Crystal, Symmetry, System, Method, Remark, Result
ordered Mg0.75Zn0.25O, Pm-3m, "neutral Zn vacancy defect, 32-atom supercell", DFT (PBE), -, largest spin moment on one atom 0.130 μB
Sn, P63/mmc, "substitutional P (site 1 of 2), x_P = 12.5%", AM05, doubtful, density of states within about 0.4 eV of the Fermi level 0.207 states/eV per atom